r2SCAN meta-GGA predicts that an O atom (neighbours Ga at 1.80 Å (which has 4 O), Zn at 1.91 Å (4 O), In at 2.19 Å (5 O); 2.47 Å from the defect) at interstitial H (charge -1; as H on metal; nearest metals In at 1.8 Å, Zn at 2.0 Å, In at 2.8 Å, In at 2.9 Å and Ga at 2.9 Å) in amorphous In-Ga-Zn oxide (In:Ga:Zn = 2:1:1) (remark: not checked against measurements; a learned potential made the glass; usually not the lowest form at this charge; without the cell's charged background, about 0.2 eV higher per unit of positive charge; with the core hole its sign may differ) has an O 1s binding energy shift without final-state effects, relative to the O average in the defect-free film of -0.44 eV and an O 1s binding energy shift without final-state effects, relative to the same atom in the absence of the defect of -0.72 eV.
r2SCAN meta-GGA gives an O atom (bonded to 4 Zn; 3.56 Å from the defect) at an O vacancy holding two H (charge +2; as one H on metal and a hydroxyl; the missing O was bonded to 1 Ga and 3 Zn; nearest metals Ga at 1.7 Å, Zn at 2.0 Å, Zn at 2.1 Å, Zn at 2.4 Å and Ga at 3.3 Å) in amorphous In-Ga-Zn oxide (In:Ga:Zn = 1:3:6) (remark: not checked against measurements; a learned potential made the glass; includes a lasting rearrangement of the glass; without the cell's charged background, about 0.2 eV higher per unit of positive charge; with the core hole its sign may differ) an O 1s binding energy shift without final-state effects, relative to the O average in the defect-free film of -0.12 eV and an O 1s binding energy shift without final-state effects, relative to the same atom in the absence of the defect of 0.18 eV.
r2SCAN meta-GGA gives an O atom (bonded to 1 In, 2 Ga and 1 Zn; to 1 In and 2 Ga without the defect; 2.71 Å from the defect) at an O vacancy holding one H (charge -1; as H on metal; the missing O was bonded to 2 In and 2 Zn; nearest metals Zn at 1.6 Å, Zn at 2.2 Å, In at 2.3 Å, In at 2.6 Å and Zn at 3.1 Å) in glassy InGaZnO₄ (remark: not checked against measurements; a learned potential made the glass; it may ionize in a larger cell; metals trap two of the electrons, and in HSE06 such forms are almost never as stable as charge +1; includes a lasting rearrangement of the glass; without the cell's charged background, about 0.2 eV higher per unit of positive charge; with the core hole its sign may differ) an O 1s binding energy shift without final-state effects, relative to the O average in the defect-free film of 0.21 eV and an O 1s binding energy shift without final-state effects, relative to the same atom in the absence of the defect of 0.47 eV.
r2SCAN meta-GGA gives an O atom (bonded to 1 In, 2 Ga and 1 Zn; 2.67 Å from the defect) at an O vacancy holding two H (charge 0; as two H on metals; the missing O was bonded to 2 In and 1 Ga; nearest metals In at 1.8 Å, Ga at 2.1 Å, In at 2.4 Å, Ga at 3.1 Å and Zn at 3.4 Å) in amorphous InGaZnO_x (In/Ga/Zn molar ratio 3/1/2) (remark: not checked against measurements; a learned potential made the glass; includes a lasting rearrangement of the glass; with the core hole its sign may differ) an O 1s binding energy shift without final-state effects, relative to the O average in the defect-free film of -0.25 eV and an O 1s binding energy shift without final-state effects, relative to the same atom in the absence of the defect of 0.01 eV.
r2SCAN meta-GGA gives an O atom (bonded to 2 In and 2 Zn; 3.61 Å from the defect) at an O vacancy holding two H (charge +2; as one H on metal and a hydroxyl; the missing O was bonded to 1 In and 3 Zn; nearest metals In at 2.0 Å, Zn at 2.1 Å, Zn at 2.3 Å, Zn at 2.8 Å and Zn at 3.1 Å) in amorphous In-Ga-Zn oxide (In:Ga:Zn = 3:1:1) (remark: not checked against measurements; a learned potential made the glass; without the cell's charged background, about 0.2 eV higher per unit of positive charge; with the core hole its sign may differ) an O 1s binding energy shift without final-state effects, relative to the O average in the defect-free film of 0.22 eV and an O 1s binding energy shift without final-state effects, relative to the same atom in the absence of the defect of 0.20 eV.